Simulation summary

## RbZn2(BO3)Cl2 (R32, #155)
DFT (r2SCAN) results
dNN(B–O): 1.37 angstrom
dNN(Zn–O): 1.95 angstrom
dNN(Zn–Cl): 2.26 angstrom
dNN(Rb–Cl): 3.28 angstrom

## Rb2Y2SnS6 (C2/m, #12)
r²SCAN+rVV10 results
dNN(Sn–S): 2.58 angstrom
dNN(Y–S): 2.74 angstrom
dNN(Rb–S): 3.30 angstrom

## ZrMnRh4Zn2 (P4/mmm, #123)
DFT (r2SCAN) results
dNN(Mn–Rh): 2.62 angstrom
dNN(Rh–Zn): 2.62 angstrom
dNN(Zr–Rh): 2.69 angstrom

## Tl4AtBr3 (Cmmm)
r²SCAN+rVV10 results
dNN(Tl–Br): 3.26 angstrom
dNN(Tl–At): 3.46 angstrom